First-principles data

| formula | symmetry | functional | formation energy [eV per atom] |
|---|---|---|---|
| In2Sn | Fm-3m | PBEsol | 0.06 |
| Mg4AgAu3Sb4 | P-43m | PBEsol | -0.40 |
| YAuSn | P63mc | r2SCAN | -0.93 |
| NbCo2Al | P4/mmm | LDA | -0.43 |
| TiMoGe | P3m1 | r2SCAN | 0.00 |
| Zr2CN | P-6m2 | r2SCAN | -1.37 |
| CdSnS2 | P-6m2 | WC | -0.40 |
| PdAuGaSb | P3m1 | r2SCAN | -0.29 |